Calculated properties

compound, symmetry, system, functional, remark, surface formation energy [J m⁻²], measured
Al9BaCsMg7N16Sr2(1 3 0) slab, P1, -, r²SCAN, may be polar, 1.37, -
In26LiP26W(2 0 -1) slab, Cm, -, r²SCAN, may be polar, 0.78, -
FSY(2 0 1) slab, P213, -, r2SCAN+rVV10, -, 1.08, -
COZr2(1 1 0) slab, P4/mmm, -, r²SCAN, -, 1.40, -
baddeleyite-type O2Ti(1 1 0) slab, -, -, r²SCAN, -, 1.16, "O2Ti (rutile, P42/mnm): mean surface energy = 2.2 J/m² (surface enthalpy)"
WSi2P4, P21/m, (001) surface, r²SCAN, -, 0.04, -
Ag3BiNa9Nb3O16(12-32) slab, R3m, -, r²SCAN, may be polar, 0.63, -
CaCoI4SbSc2(11-20) slab, R3m, without spin polarization, r²SCAN, -, 0.51, -
NdScNi, Pnma, "(010) surface, no spin", r2SCAN+rVV10, -, 1.37, -
NaS3SiSr3(0 0 1) slab, P-1, -, r²SCAN, may be polar, 0.61, -
GaO5ScZn2(10-10) slab, P63/mmc, -, r²SCAN, -, 1.13, -
Sc5O7, C2/m, (20-3) surface, r2SCAN+rVV10, -, 1.49, -
Al14In16P32SiZn(1 1 0) slab, P1, alternative slab cut, r2SCAN+rVV10, -, 1.01, -
AlGaGeZr(1 1 0) slab, I-4m2, -, r²SCAN, perhaps lowered by a distortion, 1.14, -
CuNbO3(3 1 0) slab, C2/m, -, r2SCAN+U, -, 0.65, -
Li2CuAl, F-43m, (100) surface, r²SCAN, -, 1.05, -